First-principles data

hybrid DFT (HSE06) gives the Zn-Zn pair (Zn_{Al}–Zn_{Al}) in α-alumina (space group R-3c) (global-minimum configuration found for each charge state) (remark: the supercell may bias an open shell's anisotropy; not checked against measurements) a change in formation energy at a hydrostatic volume change of -1.5% (charge -1, Fermi level at the valence band top) of 243 meV, a change in formation energy at a hydrostatic volume change of +1.5% (charge -1, Fermi level at the valence band top) of -241 meV, a change in formation energy at -2% biaxial strain in the (001) plane (charge -1, Fermi level at the valence band top) of 482 meV, a change in formation energy at +2% biaxial strain in the (001) plane (charge -1, Fermi level at the valence band top) of -737 meV, a change in formation energy at -1% strain under uniaxial stress along [100] in the most favourable orientation (charge -1, Fermi level at the valence band top) of 67 meV and a change in formation energy at +1% strain under uniaxial stress along [100] in the most favourable orientation (charge -1, Fermi level at the valence band top) of -156 meV. hybrid DFT (HSE06) gives an interstitial W atom (Wᵢ) in monoclinic hafnium oxide (global-minimum configuration found for each charge state) (remark: the supercell may bias an open shell's anisotropy; not checked against measurements) a change in formation energy at a hydrostatic volume change of -1.5% (charge +1, Fermi level at the valence band top) of 319 meV, a change in formation energy at a hydrostatic volume change of +1.5% (charge +1, Fermi level at the valence band top) of -307 meV, a change in formation energy at -2% biaxial strain in the (001) plane (charge +1, Fermi level at the valence band top) of 130 meV, a change in formation energy at +2% biaxial strain in the (001) plane (charge +1, Fermi level at the valence band top) of -200 meV, a change in formation energy at -1% strain under uniaxial stress along [100] (charge +1, Fermi level at the valence band top) of 73 meV and a change in formation energy at +1% strain under uniaxial stress along [100] (charge +1, Fermi level at the valence band top) of -69 meV.